DFT-r2SCAN predicts that Pd2Pt5Hg2Bi4Te2 in R-3m has a bulk modulus of 104 GPa.
DFT-r2SCAN predicts that half-Heusler HfPdSn has an energy of formation of -0.78 eV/atom.